## TiSeBr(102) surface [P21/m, #11]
r2SCAN+rVV10 results
workfunction: 5.00 eV

## InNb2C MAX phase(10-12) surface
DFT-r2SCAN results
workfunction: 3.62 eV

## Mo2TiB2(201) surface [P4/mbm, #127]
DFT-r2SCAN results
workfunction: 4.40 eV

## Ta5Ga3 [I4/mcm], (211) surface
DFT-r2SCAN results
workfunction: 4.51 eV

## In4Pt4Sr3(011) surface [Immm, #71]
DFT-r2SCAN results
workfunction: 2.81 eV

## Zr3S(023) surface [Cmcm, #63]
r2SCAN+rVV10 results
workfunction: 3.88 eV

## InMgSc3(151) surface [Cmcm, #63]
r2SCAN+rVV10 results
workfunction: 3.89 eV

## Ga3IrSr(111) surface [Cmcm, #63]
DFT-r2SCAN results
workfunction: 2.69 eV

## Co2Sc5(311) surface [C2/c, #15], spin-unpolarized
DFT-r2SCAN results
workfunction: 2.91 eV

## InRu5U2(201) surface [Pbam, #55]
DFT-r2SCAN results
workfunction: 3.95 eV

## Pd13Te2 [P-1], (-211) surface
DFT-r2SCAN results
workfunction: 4.96 eV

## V3NbC2(001) surface [Imma, #74]
DFT-r2SCAN results
workfunction: 3.37 eV

## Al9TiTb2(112) surface [P4/mmm, #123]
DFT-r2SCAN results
workfunction: 3.95 eV

## Pd5B2(310) surface [C2/c, #15]
DFT-r2SCAN results
workfunction: 4.92 eV

## Nb3Si(110) surface [I-4, #82]
DFT-r2SCAN results
workfunction: 3.71 eV

## Cu2Tb3Ge4(310) surface [C2/m, #12]
DFT-r2SCAN results
workfunction: 3.84 eV

## Al3Ca2Si(20-21) surface [P6/mmm, #191]
DFT-r2SCAN results
workfunction: 3.93 eV

## RuNb4Ta4(310) surface [I4/mmm, #139]
DFT-r2SCAN results
workfunction: 3.78 eV

## In2AuNi(01-11) surface [P-3m1, #164], spin-unpolarized
RPBE results
workfunction: 4.13 eV

## Tb5PbTe4(130) surface [I4/m, #87]
r2SCAN+rVV10 results
workfunction: 3.30 eV

## FeIr3 [I4/mmm], (111) surface
DFT-r2SCAN results
workfunction: 4.92 eV

## Y3C(01-12) surface [P-3m1, #164]
r2SCAN+D4 results
workfunction: 2.98 eV

## NiB [Cmcm], (010) surface, no spin
DFT-r2SCAN results
workfunction: 5.07 eV

## NbSi(101) surface [Immm, #71]
DFT-r2SCAN results
workfunction: 3.70 eV